Ga4PSb3 (No. 160) | r²SCAN | DOS near EF (about ±0.4 eV): 0.042 states/eV per atom
WAl12 (No. 204), titanium-for-aluminum substitution, Ti doping level: 4.17% | r²SCAN | DOS near EF (about ±0.4 eV): 0.367 states/eV per atom